DFT-r2SCAN run on Ba2OsO6 [P-3m1] finished: heat of formation = -2.12 eV/atom